DFT results

* Hf$_{0.5}$Zr$_{0.5}$O$_{2}$:Ti (12.5 cat%) in the monoclinic P21/c phase, in-plane cell vectors of the polar phase's (001) plane scaled by 0% biaxial strain, own orientation of lowest energy, one special quasi-random Hf$_{14}$Zr$_{14}$Ti$_{4}$O$_{64}$ cell: PBEsol (remark: not checked against measurements) mean static dielectric constant at fixed strain 21.9, zero-frequency out-of-plane permittivity, strain-clamped, with the long axis along the film normal and an in-plane twofold axis 17.4, ε$_{∞}$ (mean) 5.43, lowest principal clamped static permittivity ε^S 16.9, median principal value of the static relative permittivity tensor, constant strain 24.0, greatest principal value of the static relative permittivity tensor at zero strain change 24.9
* h-BN-like ZnO with 4.17% Sc and 2.08% compensating vacancies on the cation sublattice, constrained to be planar, cell and ions relaxed to zero stress, single Zn$_{45}$Sc$_{2}$O$_{48}$ SQS cell: r2SCAN+rVV10 effective coordination number (ECN) of Zn 4.4, mean bond length at Zn sites 2.023 angstrom, effective coordination number (ECN) of Sc 4.7, mean bond length at Sc sites 2.036 angstrom, effective coordination number (ECN) of O 4.3, mean bond length at O sites 2.024 angstrom
* amorphous Al$_{2}$O$_{3}$ surface with an OH density of 7.2 nm⁻², reaction [C4H9O3P]H* + MoO2Cl2 → [C4H9O3P]MoOCl2(OH)* at a full inhibitor layer of butylphosphonic acid (bound by BuPO3H2 + OH* → PC4H10O3* + H2O; 5.4 per nm²), supercell area 1.11 nm², p$_{gas}$ = 10 Pa: transition-state theory on r2SCAN+rVV10 (remark: not checked against measurements; an unconfirmed saddle; one patch of a glass that a learned potential made; the product can fall back, so it assumes a further step that takes 1 s; the reference layer relaxed to a lower form; the slab has a lower form; with estimated vibrations) base-10 logarithm of the per-site net rate in s⁻¹ at 250 °C, assuming no competing reactions -13.4, base-10 logarithm of the per-site net rate in s⁻¹ at 400 °C, assuming no competing reactions -13.4, base-10 logarithm of the per-site net rate in s⁻¹ at 550 °C, assuming no competing reactions -13.4
* a Ge dangling bond (backed by two Si and one Ge) near the interface of SiO2 on relaxed Si0.5Ge0.5(001), 0.9 Å into the Si0.5Ge0.5 from interface 1, total charge 0, reaction: Ge• + HF → Ge-F + H: LC-ωPBE (remark: one path at one site in one model; the released atom ends up bonded, not free; not checked against measurements) relative energy of the initial state (zero: separated neutral dangling bond and HF gas molecule) -0.08 eV, transition-state energy relative to the isolated neutral dangling bond and gas-phase HF 1.54 eV, asymptotic reaction energy (separated reactants to separated products) 0.91 eV
* polar Pca2₁ phase of HfO$_{2}$ with 3.12 cat.% Ba and compensating vacancies on 1.56% of O sites, (001) film with ε$_{xx}$ = ε$_{yy}$ = -2% in the film plane, one Hf$_{31}$BaO$_{63}$ SQS supercell, homogeneous reversal via space group Pbcm, O atoms traversing the cation planes: PBEsol (remark: not checked against measurements) energy difference between the reversed and initial states at fixed dopant positions -0.1 meV per formula unit, spontaneous polarisation along c, taken as half the switched charge 63.4 μC cm⁻²
* Al(Me-amd)(CH$_{3}$)$_{2}$* dissociation into Al(Me-amd)(CH$_{3}$)* and CH$_{3}$* on Al/Rh-terminated RhAl(110), Me-amd: N,N'-dimethylacetamidinate: RPBE//rev-vdW-DF2 (remark: this method puts whole depositions too far uphill) energy of reaction with all species adsorbed separately -0.50 eV
* the reaction CH3CH2CHC* → CH3CHCHC* + H* on Ir(111): r2SCAN+rVV10//rev-vdW-DF2 (remark: the same calculation in rev-vdW-DF2 missed its lab check) reaction barrier measured from the adsorbed reactant 0.73 eV
* clean W(110), (cyclopentadienyl)tris(dimethylamido)hafnium adsorbed on a full inhibitor layer of octylphosphonic acid (bound by OctPO3H2 → PC8H18O3* + ½ H2; 5.4 per nm²), 1.48 nm² surface unit cell: r2SCAN+rVV10 shortest H(molecule)–H(inhibitor) distance 2.18 angstrom, Hf height of the precursor above the pristine layer's top heavy atom 3.2 angstrom, q$_{Bader}$ of the adsorbed molecule 0.01 e
* gas-phase reaction AlHCl2 → AlHCl + Cl: a collision-limit estimate on ωB97M-V//PBE0-D3(BJ) (remark: not checked against measurements) log10 of an upper bound on the high-pressure rate constant in s⁻¹ at 200 °C -38.2, log10 of an upper bound on the high-pressure rate constant in s⁻¹ at 300 °C -28.6, log10 of an upper bound on the high-pressure rate constant in s⁻¹ at 400 °C -21.9
* gas-phase dissociative ionization e⁻ + Mo(NtBu)F2 → MoF2⁺ + NtBu + 2 e⁻: B2GP-PLYP-D3(BJ)//ωB97X-D3(BJ) (remark: not checked against measurements) thermochemical threshold at 0 K 13.92 eV
* gas-phase dissociative ionization e⁻ + GaCl2(NEtMe) → GaCl2⁺ + NEtMe + 2 e⁻: PBE0-D3(BJ)//ωB97X-D3(BJ) (remark: not checked against measurements) thermochemical threshold at 0 K 11.16 eV
* a-InGaZnO$_{4}$ (cooling rate 3 K/ps), O atom (bonded to 1 Ga and 2 Zn; 3.98 Å from the defect) at an O vacancy holding one H (charge -1; as H on metal; the missing O was bonded to 1 In, 1 Ga and 1 Zn; nearest metals In at 1.7 Å, Ga at 1.8 Å, Zn at 2.1 Å, Zn at 2.8 Å and Ga at 3.1 Å): r2SCAN (remark: not checked against measurements; a learned potential made the glass; metals trap two of the electrons, and in HSE06 such forms are almost never as stable as charge +1; without the cell's charged background, about 0.2 eV higher per unit of positive charge; with the core hole its sign may differ) initial-state O 1s core-level shift (CLS) from the mean O binding energy in the defect-free film -0.01 eV, ΔE$_{B}$(O 1s, initial state) with respect to the same site in the defect-free cell -0.01 eV